Calculated properties

Q: What does DFT (PBEsol) give for LaTiN2 in Pnma?
A: The theoretical band gap is 0.00 eV.

Task: estimate the HSEsol result for triclinic WVO<sub>4</sub> in P-1, #2.
Answer: theoretical band gap 1.53 eV

Task: estimate the r²SCANh result for tetragonal GaLiAs<sub>4</sub> in P4<sub>1</sub>, #76.
Answer: theoretical band gap 1.71 eV

Q: What does HSE06 hybrid DFT give for rhombohedral ordered Ga<sub>0.2</sub>Al<sub>0.8</sub>N in R3m, #160?
A: The theoretical band gap is 3.86 eV.